First-principles data

Compound	Symmetry	Theory	Result
Br18 Cs1 Er1 Ta6	P-31c	r2SCAN+rVV10	density of states effective mass for electrons 4.4 m0; conduction band effective density of states Nc at 300 K 2.3e+20 cm^-3; energy difference between the first and second conduction bands 0.00 eV; hole mass 2.0 m0; density of states effective mass of holes 3.7 m0; VB effective density of states at 300 K 1.8e+20 cm^-3
SrAg2GaF8	P2/m	r2SCAN meta-GGA	density of states effective mass for electrons 4.2 m0; conduction band effective density of states Nc at 300 K 2.1e+20 cm^-3; energy separation to the next conduction band of the same spin 3.69 eV; separation between Ec↑ and Ec↓ 2.94 eV; hole mass 6.3 m0; density of states effective mass of holes 5.7 m0